Q: What does TM give for InGaAl2B2As6 (No. 6) (remark: doubtful: it includes the strain energy of another functional's geometry)?
A: The ΔH_mix relative to InAlBAs3 (Pm) and GaAlBAs3 (Pm) is 1.921 meV/atom.